First-principles data

## Cs2 F4 Sr1 (I4/mmm)
r²SCAN results
calculated bandgap: 6.5 eV

## Ga5 Li2 Na1 Ti4 (P4/nmm)
r2SCAN+rVV10 results
calculated bandgap: 0.0 eV

## B1 In1 Ir2 (P-62m)
r²SCAN results
ΔEf: -0.3 eV per atom

## O8 Sr3 Ta2 (C2/c)
HSE results
calculated smallest valence-to-conduction band separation at the same k-point: 5.62 eV

## As1 Be3 N1 (R3c)
r²SCAN results
ΔEf: -0.3 eV per atom

## AgCd26Se26At (R3m), (10-11) surface
r²SCAN results
surface energy γ: 0.5 J/m²

## B1 MgSe
a search for surface states (r2SCAN+rVV10) results
calculated combined extension of occupied and unoccupied surface states into the gap: 0.03 eV
calculated intrusion of filled surface bands into the bulk gap: 0.00 eV
calculated extension of empty surface states into the gap from the conduction band edge: 0.03 eV

## La2 O4 Sr1 (Fd-3m), Ca_{La}
the study of a defect (r2SCAN, against HSE06's band edges, with one trapped carrier's self-interaction removed) results
impurity formation energy for a Fermi level at the center of the band gap: -0.14 eV